Computed values

DFT-r2SCAN predicts that Zn9Pd9Si2 [I4mm, No. 107] has a formation energy of -0.50 eV per atom.

DFT-r2SCAN predicts that PbB2O4 [P2/c, No. 13] has a formation energy of -2.24 eV per atom. Measurements on PbB2O4 (phase not stated) find a formation enthalpy of -1556 kJ/mol (298 K).

HSE06+D3 predicts that AgAlTe2 [I-42d] has a formation energy of -0.39 eV per atom.

DFT-r2SCAN predicts that BaZr2Ir3PtAl2 [P4/nmm] has a formation energy of -0.91 eV per atom.

DFT-r2SCAN predicts that Mg2SeS [P-4m2] has a formation energy of -1.55 eV per atom.

r2SCAN+rVV10 predicts that Pd6B [C2/c, No. 15] has a formation energy of -0.20 eV per atom.

r2SCAN+rVV10 predicts that Na2O2 [P-62m, No. 189] has a formation energy of -1.24 eV per atom. Measurements on Na2O2 (P-62m) find a formation enthalpy of -511.7 kJ/mol (298 K).

DFT-r2SCAN gives CaGdAlO4 [Cmcm] a formation energy of -3.46 eV per atom.

r2SCAN+rVV10 predicts that GeNb2Te2Se2 [P21/c, No. 14] has a formation energy of -0.68 eV per atom.

r2SCAN+U+rVV10 predicts that CaCu2O3 [Pmmn] has a formation energy of -1.62 eV per atom.

DFT-r2SCAN gives TaGaBaRaO6 [F-43m, No. 216] a formation energy of -2.95 eV per atom.

r2SCAN+rVV10 gives AlVNb2 [Fm-3m, No. 225] a formation energy of -0.06 eV per atom.

DFT-r2SCAN predicts that Pt9Ru3Y4 [Pm-3m, No. 221] has a formation energy of -0.76 eV per atom.

DFT-r2SCAN predicts that RhTaO4 [I41md] has a formation energy of -2.19 eV per atom.

DFT-r2SCAN gives Al2CaS4 [Fddd, No. 70] a formation energy of -1.64 eV per atom.

r2SCAN+rVV10 predicts that Zn2Cd9Hg9Te4S16 [P-4, No. 81] has a formation energy of -0.51 eV per atom.